At the r²SCAN level, NaLaNb4O12 (Pm) shows a strongest infrared line of 111 cm⁻¹, a strength of the strongest infrared line of 7385 km/mol per formula unit, a strength per volume of all the infrared lines of 164.13 km/mol per Å³, a share of the strongest infrared line in the strength of all of 19 % and a highest vibration at Γ, without the longitudinal shift of 931 cm⁻¹.